Computed values

BaTiN2 [P4/nmm]; DFT-r2SCAN; lowest zone-center optical phonon frequency (negative if imaginary) 80.89 cm^-1